compound & space group & case & functional & result \\
\hline
Mg$_5$ZnO$_6$ & P4/mmm & biaxially strained by +3% in the (001) plane & DFT (r2SCAN) & lattice parameter a 3.067 Å; c-axis lattice parameter 12.38 Å; volumetric mass density 4.032 g/cm3; mean distance to the closest neighbouring atom 2.059 Å; shortest bond length from Zn to its first coordination sphere 2.085 Å; maximum first-shell Zn–neighbour separation r$_{max}$ 2.169 Å \\
RhCu$_5$ & P2/m & - & DFT (LDA) & computed band-gap energy 0.00 eV \\